Calculated properties

CdCu$_2$S$_3$SeSn [Cm], conduction electrons / HSE06+SOC / Seebeck coefficient at 900 K and a carrier concentration of 1e+18 cm⁻³: -392 uV/K / Seebeck coefficient at 900 K and a carrier concentration of 1e+19 cm⁻³: -209 uV/K / Seebeck coefficient at 900 K and a carrier concentration of 1e+20 cm⁻³: -83 uV/K
chalcopyrite zinc tin nitride, conduction electrons / HSE06+SOC / Seebeck coefficient at 900 K and a carrier concentration of 1e+18 cm⁻³: -366 uV/K / Seebeck coefficient at 900 K and a carrier concentration of 1e+19 cm⁻³: -183 uV/K / Seebeck coefficient at 900 K and a carrier concentration of 1e+20 cm⁻³: -64 uV/K
spinel MnFe2O4 [Fd-3m] / hybrid DFT (HSE06) / optical permittivity ε$_{opt}$: 5.33 / n: 2.31 / birefringence Δn: 0.000 / R (below E$_g$): 0.156 / electronic polarizability: 10.9 Å³ per formula unit; vs experiment: refractive index = 2.3 (jacobsite, at 589 nm)
InMoO$_6$Sr$_2$ [P2$_1$/c] / r²SCAN+U and HSE06 / highest polar longitudinal optical phonon frequency: 754 1/cm
CoF$_4$Rb$_2$ [I4/mmm], T = 300 K / r²SCAN+U / phonon frequency below which 50% of the heat is carried: 44 1/cm / phonon frequency below which 90% of the heat is carried: 230 1/cm
AlMgO$_5$P [P2$_1$/c], T = 300 K / DFT (r2SCAN) / a-axis lattice thermal conductivity: 8.7 W m⁻¹ K⁻¹ / lattice thermal conductivity κ$_l$ in the b direction: 9.8 W m⁻¹ K⁻¹ / phonon thermal conductivity parallel to c: 11 W m⁻¹ K⁻¹
kurgantaite (SrCaB$_5$O$_9$Cl·H$_2$O) / DFT (r2SCAN) (remark: signs depend on the cell's orientation) / piezoelectric stress coefficient e$_{31}$: -0.13 C/m2 / piezoelectric stress coefficient e$_{32}$: -0.07 C/m2 / piezoelectric stress coefficient e$_{33}$: 0.79 C/m2 / piezoelectric stress coefficient e$_{34}$: -0.11 C/m2 / piezoelectric stress coefficient e$_{35}$: 0.09 C/m2 / piezoelectric stress coefficient e$_{36}$: -0.07 C/m2
BaGeTeO6 [P-6c2] / DFT (r2SCAN) / Ba c-axis RMS displacement at 298 K: 0.075 Å / rms thermal displacement of Ba atoms normal to the c axis at 298 K: 0.090 Å / Ge c-axis RMS displacement at 298 K: 0.082 Å / rms thermal displacement of Ge atoms normal to the c axis at 298 K: 0.063 Å / Te c-axis RMS displacement at 298 K: 0.076 Å / rms thermal displacement of Te atoms normal to the c axis at 298 K: 0.060 Å
CuGaSe$_4$Sn [I-4] / HSE06+SOC / intrinsic σ/τ along the a axis at 900 K: 0.0017 ×10¹⁸ per Ω m s / intrinsic c-axis conductivity per unit relaxation time (σ$_c$/τ) at T = 900 K: 0.0012 ×10¹⁸ per Ω m s
CdCu$_2$GeS$_3$Se [Cm] / DFT (r2SCAN) / stiffness coefficient c$_{11}$: 127 GPa / stiffness coefficient c$_{12}$: 40.8 GPa / stiffness coefficient c$_{13}$: 60.3 GPa / stiffness coefficient c$_{22}$: 121 GPa / stiffness coefficient c$_{23}$: 62.4 GPa / stiffness coefficient c$_{33}$: 91.4 GPa
MnNi$_3$S$_4$ [P-43m] / DFT (r2SCAN) / phonon free energy at 50 K: 45 meV atom⁻¹ / phonon free energy at 100 K: 43 meV atom⁻¹ / phonon free energy at 200 K: 29 meV atom⁻¹ / phonon free energy at 298 K: 7 meV atom⁻¹ / phonon free energy at 600 K: -102 meV atom⁻¹ / phonon free energy at 1000 K: -305 meV atom⁻¹
AsP$_2$Sb [Cm], T = 600 K / r²SCAN+rVV10 / size of cubic forces relative to harmonic forces in per cent for classical thermal motion: 23 / % of heat-carrying phonon scattering from 4ph processes: 16 / 100 × κ$_C$/(κ$_P$ + κ$_C$): 1
As$_3$GaIn$_2$ [I-4m2], conduction electrons / r²SCAN+SOC (remark: The undoped crystal's own electrons and holes change the coefficient by 10 μV/K or more up to 10¹⁸ per cm³ at 600 K and up to 10¹⁸ at 900 K, and the second set's often at heavier doping and lower temperature too. Those values hang on the gap, and on giving electrons and holes the same relaxation time. r2SCAN usually makes a gap too narrow. HSE06 gives these bands a gap of 0.49 eV) / Seebeck coefficient at 900 K and a carrier concentration of 1e+18 cm⁻³: -118 uV/K / Seebeck coefficient at 900 K and a carrier concentration of 1e+19 cm⁻³: -100 uV/K
tetragonal CsAuBr3 perovskite [I4/mmm], electrons / r²SCAN+SOC (remark: The undoped crystal's own electrons and holes change the coefficient by 10 μV/K or more up to 10¹⁹ per cm³ at 600 K and up to 10¹⁹ at 900 K, and the second set's often at heavier doping and lower temperature too. Those values hang on the gap, and on giving electrons and holes the same relaxation time. r2SCAN usually makes a gap too narrow. HSE06 gives these bands a gap of 0.72 eV) / (S²σ/τ)_max at T = 300 K: 20 ×10¹⁰ W/(m K² s) / (S²σ/τ)_max at T = 600 K: 34 ×10¹⁰ W/(m K² s) / (S²σ/τ)_max at T = 900 K: 45 ×10¹⁰ W/(m K² s)
AsKNiO$_4$ [R-3] / r²SCAN+U / square root of the per-axis mean-square displacement (MSD) of K at 298 K: 0.120 Å / square root of the per-axis mean-square displacement (MSD) of Ni at 298 K: 0.076 Å / square root of the per-axis mean-square displacement (MSD) of As at 298 K: 0.071 Å / square root of the per-axis mean-square displacement (MSD) of O at 298 K: 0.093 Å
Ag$_2$Ba$_3$S$_4$ [C2/m] / r²SCAN+rVV10 and r²SCAN / Fröhlich coupling constant α for electrons: 1.40 / polaron binding energy E$_{pol}$ (electron): 42 meV / polaron mass for electrons: 0.45 m₀ / hole Fröhlich coupling constant: 2.67 / hole-polaron binding energy E$_b$: 81 meV / effective LO phonon energy ħω_LO: 29 meV